DFT results

RbBePuSe3 (P21/m) was studied in r²SCAN+rVV10, where its electron density of states mass equals 14 m_e, its effective density of conduction states at 300 K equals 1.3e+21 per cm³, its distance to the next conduction band of its spin equals 0.00 eV, its distance to the conduction bottom of the other spin equals 1.14 eV, its hole mass equals 3.9 m_e and its hole density of states mass equals 5.1 m_e.
Within r²SCAN+rVV10, Fe2SeS (P4mm, #99) is found to have an electron density of states mass of 3.4 m_e, an effective density of conduction states at 300 K of 1.6e+20 per cm³, a distance to the next conduction band of its spin of 0.16 eV, a hole mass of 2.1 m_e, a hole density of states mass of 4.6 m_e and an effective density of valence states at 300 K of 2.5e+20 per cm³.
Within r²SCAN+rVV10, C12H16ClN5O2S (P-1, #2) is found to have an electron density of states mass of 12 m_e, an effective density of conduction states at 300 K of 9.8e+20 per cm³, a distance to the next conduction band of 0.17 eV, a hole density of states mass of 15 m_e, an effective density of valence states at 300 K of 1.5e+21 per cm³ and a distance to the next valence band of 0.20 eV.
CuPO3F (P-1, #2) was studied in DFT (r2SCAN), where its electron density of states mass equals 13 m_e, its effective density of conduction states at 300 K equals 1.1e+21 per cm³, its distance to the next conduction band of its spin equals 0.01 eV, its hole mass equals 41 m_e, its hole density of states mass equals 16 m_e and its effective density of valence states at 300 K equals 1.6e+21 per cm³.
Within r²SCAN+U+rVV10, CsCo2RhCl8 (cesium cobalt rhodium chloride) (R-3, #148) is found to have an electron density of states mass of 9.5 m_e, an effective density of conduction states at 300 K of 7.3e+20 per cm³, a distance to the next conduction band of its spin of 0.00 eV, a distance to the conduction bottom of the other spin of 0.13 eV, a hole mass of 5.7 m_e and a hole density of states mass of 10 m_e.
LiBi2MnO6 (lithium bismuth manganese oxide) (R3, #146) was studied in r²SCAN+U, where its electron density of states mass equals 7.3 m_e, its effective density of conduction states at 300 K equals 5e+20 per cm³, its distance to the next conduction band of its spin equals 1.47 eV, its hole mass equals 5.3 m_e, its hole density of states mass equals 14 m_e and its effective density of valence states at 300 K equals 1.3e+21 per cm³.
ScCrBr6 (P-31c) was studied in r²SCAN+U+rVV10, where its electron density of states mass equals 18 m_e, its effective density of conduction states at 300 K equals 2e+21 per cm³, its distance to the next conduction band of its spin equals 0.00 eV, its hole mass equals 7.2 m_e, its hole density of states mass equals 9.7 m_e and its effective density of valence states at 300 K equals 7.5e+20 per cm³.
Within DFT (r2SCAN), MoLaO4F (P2_1/c, #14) is found to have an electron density of states mass of 6.5 m_e, an effective density of conduction states at 300 K of 4.1e+20 per cm³, a distance to the next conduction band of 0.00 eV, a hole mass of 5.7 m_e, a hole density of states mass of 7.6 m_e and an effective density of valence states at 300 K of 5.3e+20 per cm³.
K2BiNpO6 (potassium bismuth neptunium oxide) (Fm-3m, #225) was studied in DFT (r2SCAN), where its electron density of states mass equals 50 m_e, its effective density of conduction states at 300 K equals 8.9e+21 per cm³, its distance to the next conduction band equals 0.83 eV, its hole mass equals 6.7 m_e, its hole density of states mass equals 8.5 m_e and its effective density of valence states at 300 K equals 6.2e+20 per cm³.
Within DFT (r2SCAN), Pb2Bi2O7 (lead bismuth oxide) (Cm, #8) is found to have an electron density of states mass of 0.53 m_e, an effective density of conduction states at 300 K of 9.6e+18 per cm³, a distance to the next conduction band of 1.73 eV, a hole mass of 2.5 m_e, a hole density of states mass of 2.4 m_e and an effective density of valence states at 300 K of 9.5e+19 per cm³.
C12H15NO5S (P2_1, #4) was studied in r²SCAN+rVV10, where its electron density of states mass equals 5.6 m_e, its effective density of conduction states at 300 K equals 3.3e+20 per cm³, its distance to the next conduction band equals 0.10 eV, its hole mass equals 8.0 m_e, its hole density of states mass equals 5.7 m_e and its effective density of valence states at 300 K equals 3.5e+20 per cm³.
Within DFT (r2SCAN), AgGaCr4Se8 (silver gallium chromium selenide) (F-43m, #216) is found to have an electron density of states mass of 0.061 m_e, an effective density of conduction states at 300 K of 3.8e+17 per cm³, a distance to the next conduction band of its spin of 1.45 eV, a distance to the conduction bottom of the other spin of 0.70 eV, a hole mass of 2.0 m_e and a hole density of states mass of 4.1 m_e.
Within DFT (r2SCAN), kiddcreekite (WSnCu6S8) is found to have an electron density of states mass of 0.23 m_e, an effective density of conduction states at 300 K of 2.7e+18 per cm³, a distance to the next conduction band of 0.59 eV, a hole mass of 1.1 m_e, a hole density of states mass of 3.4 m_e and an effective density of valence states at 300 K of 1.6e+20 per cm³.
Within r²SCAN+rVV10, TlAlSe2 (thallium aluminum selenide) (I4/mcm, #140) is found to have an electron density of states mass of 0.31 m_e, an effective density of conduction states at 300 K of 4.3e+18 per cm³, a distance to the next conduction band of 2.80 eV, a hole mass of 0.57 m_e, a hole density of states mass of 1.3 m_e and an effective density of valence states at 300 K of 3.6e+19 per cm³.
Li2Ag2ZnF6 (lithium silver zinc fluoride) (C2/m, #12) was studied in DFT (r2SCAN), where its electron density of states mass equals 0.62 m_e, its effective density of conduction states at 300 K equals 1.2e+19 per cm³, its hole mass equals 3.8 m_e, its hole density of states mass equals 12 m_e, its effective density of valence states at 300 K equals 9.9e+20 per cm³ and its distance to the next valence band equals 0.05 eV.
Within r²SCAN+U+rVV10, VNCl4 (P-1, #2) is found to have an electron density of states mass of 16 m_e, an effective density of conduction states at 300 K of 1.6e+21 per cm³, a distance to the next conduction band of 0.01 eV, a hole mass of 2.5 m_e, a hole density of states mass of 2.8 m_e and an effective density of valence states at 300 K of 1.2e+20 per cm³.
Within r²SCAN+U, SrNiRuO6 (strontium nickel ruthenium oxide) (C2, #5) is found to have an electron density of states mass of 6.1 m_e, an effective density of conduction states at 300 K of 3.7e+20 per cm³, a distance to the next conduction band of its spin of 0.95 eV, a distance to the conduction bottom of the other spin of 0.42 eV, a hole mass of 4.0 m_e and a hole density of states mass of 4.6 m_e.
Within DFT (r2SCAN), SrMg2V2O8 (strontium magnesium vanadium oxide) (I4_1cd, #110) is found to have an electron density of states mass of 7.9 m_e, an effective density of conduction states at 300 K of 5.6e+20 per cm³, a distance to the next conduction band of 0.00 eV, a hole mass of 9.8 m_e, a hole density of states mass of 13 m_e and an effective density of valence states at 300 K of 1.2e+21 per cm³.
Within DFT (r2SCAN), SnGeMoO6 (P4_2nm, #102) is found to have an electron density of states mass of 6.1 m_e, an effective density of conduction states at 300 K of 3.8e+20 per cm³, a distance to the next conduction band of its spin of 0.00 eV, a hole mass of 7.4 m_e, a hole density of states mass of 9.5 m_e and an effective density of valence states at 300 K of 7.3e+20 per cm³.
Within DFT (r2SCAN), Nd2Cu2O5 (neodymium copper oxide) (Pbam, #55) is found to have an electron density of states mass of 2.4 m_e, an effective density of conduction states at 300 K of 9.5e+19 per cm³, a distance to the next conduction band of its spin of 0.00 eV, a hole mass of 2.2 m_e, a hole density of states mass of 7.7 m_e and an effective density of valence states at 300 K of 5.4e+20 per cm³.
Mo2MgCuBa2F14 (C2/c, #15) was studied in r²SCAN+U, where its electron density of states mass equals 19 m_e, its effective density of conduction states at 300 K equals 2.1e+21 per cm³, its distance to the next conduction band of its spin equals 0.00 eV, its distance to the conduction bottom of the other spin equals 3.56 eV, its hole density of states mass equals 14 m_e and its effective density of valence states at 300 K equals 1.3e+21 per cm³.
Cs5SiP3 (Pnma, #62) was studied in r²SCAN+rVV10, where its electron density of states mass equals 2.6 m_e, its effective density of conduction states at 300 K equals 1e+20 per cm³, its distance to the next conduction band equals 0.00 eV, its hole mass equals 2.9 m_e, its hole density of states mass equals 4.0 m_e and its effective density of valence states at 300 K equals 2e+20 per cm³.
Within r²SCAN+rVV10, C9H7NS (P2_12_12_1, #19) is found to have an electron density of states mass of 9.1 m_e, an effective density of conduction states at 300 K of 6.9e+20 per cm³, a distance to the next conduction band of 0.00 eV, a hole mass of 20 m_e, a hole density of states mass of 17 m_e and an effective density of valence states at 300 K of 1.8e+21 per cm³.
Rb3Sr2RhO6 (C2/m) was studied in DFT (r2SCAN), where its electron density of states mass equals 4.4 m_e, its effective density of conduction states at 300 K equals 2.3e+20 per cm³, its distance to the next conduction band of its spin equals 0.04 eV, its distance to the conduction bottom of the other spin equals 1.72 eV, its hole mass equals 9.7 m_e and its hole density of states mass equals 10 m_e.